At the mBEEF level, Al4La2SiSn3 in Amm2 shows a density of states within about 0.4 eV of the Fermi energy of 0.568 states/eV per atom.
According to r2SCAN+rVV10, an ultrathin sheet of Hf2Se6Ta in R-3 (4-layer stack) has an energy of cleavage of 0.4 J/m².
According to PET-OMat-S (machine-learned potential), neutral interstitial hydrogen in Al3In2P4Sb in Cm (30 atoms per supercell, pure elements as reference) has an E_f of 1.1 eV.
According to r2SCAN+rVV10, fluorite-type iron disilicide has a density of states within about 0.2 eV of the Fermi energy of 0.838 states/eV per atom and a mean Fermi speed of 4.330 10⁵ m/s.
At the PBEsol level, Sc5Co2In4 in Pbam shows a V/N of 19 A^3/atom.
According to HISS, a (1 1 0) slab of germanium dioxide in C2/m (11.3 Å thin film) has an ionization potential (IP) of 9.1 eV.
According to BEEF-vdW, N2Ti3Zr in Amm2 has a density of states within about 0.4 eV of the Fermi energy of 0.552 states/eV per atom.
According to HSE06, a lead substitutional on indium in In2SnZr5 in I4/mcm (1 in every 8 substituted) has a substitutional energy of -0.2 eV.